Simulation summary

MgSnO2 (P21/m), (010) surface, 7.0 Å film; DFT-LDA; calculated smallest direct gap 1.676 eV
Sr2HfO4 (Pbam), (010) surface, 15.5 Å film; PBE0@PBE; calculated smallest direct gap 5.016 eV
Bi2O2Te(101) surface (I4/mmm), film 3.8 angstroms in thickness; DFT (PBE); calculated smallest direct gap 1.361 eV
Hf3SiO8 (Cmmm), (100) surface, 9.9 Å film; PBE0@PBE; calculated smallest direct gap 4.463 eV
AlVC2(10-10) surface (P6_3mc), film 14.2 angstroms in thickness; HSE06 hybrid DFT (remark: doubtful: the step to a band edge, which was taken from another method's bands, may not hold here); calculated smallest direct gap 0.538 eV
InAlS3 (Cm); r2SCAN+D4; calculated smallest direct gap 2.313 eV
AuBr (P4_2/ncm); vdW-DF-cx; calculated smallest direct gap 1.441 eV
Al2CTe (R3m), (11-20) surface, 5.4 Å film; HSE06 hybrid DFT (remark: doubtful: the step to a band edge, which was taken from another method's bands, may not hold here); calculated smallest direct gap 0.832 eV